Calculated properties

compound, space group, case, functional, remark, E_surf [J/m²]
Hf-Ti-Pd compound Hf₃TiPd₂, No. 99, "(110) slab, 6.8 Å thick layer", GGA-PBEsol, -, 2.10
S₄TeZn₅(100) surface, No. 82, 13.0 Å thick layer, r²SCAN+D3(BJ), -, 1.12
NbIrCuAl, F-43m, "(110) surface, 4.3 Å film", GGA-PBEsol, -, 2.13
K2MoO2S2, C2/c, "(001) surface, 8.2 Å film", r²SCAN, -, 0.17
vanadium manganese arsenide (VMn₂As), No. 225, "(110) slab, 4.0 Å thick layer", PET-OMat-S (machine-learned potential), -, 1.49
Zr-Rh-Au compound Zr₂RhAu₆, No. 12, "(010) slab, 7.7 Å thick layer", SCAN+rVV10, doubtful: it includes the strain energy of another functional's geometry, 1.87
Zr6B2CS3, C2/m, "(100) surface, 22.5 Å film", GGA-PBEsol, -, 1.34
thallium indium fluoride (TlInF₃), No. 12, "(010) slab, 8.7 Å thick layer", r²SCAN+SOC, doubtful: it includes the strain energy of another functional's geometry, 0.31
titanium niobium carbide (TiNb₂C), No. 194, "(10-10) slab, 10.6 Å thick layer", r²SCAN+SOC, doubtful: it includes the strain energy of another functional's geometry, 2.67
yttrium scandium nitride (YSc₂N₃), No. 129, "(100) slab, 6.5 Å thick layer", r²SCAN, -, 2.37
sodium cobalt oxide (Na₃CoO₂), No. 136, "(100) slab, 4.6 Å thick layer", r²SCAN, "doubtful: the cells may be in different spin or electronic states, so their differences needn't come from the stated change", 0.51
Ru-Rh-Pt compound Ru₂RhPt, No. 99, "(110) slab, 7.6 Å thick layer", r²SCAN+rVV10, doubtful: it includes the strain energy of another functional's geometry, 3.12